DFT results

Q: What does HSE06 give for Cu2CdSiS4 in I-4?
A: The calculated band-gap energy is 2.59 eV.
Experimentally, Cu2CdSiS4 (wurtz-stannite, Pmn21) has a band gap of 2.45 eV (300 K, indirect).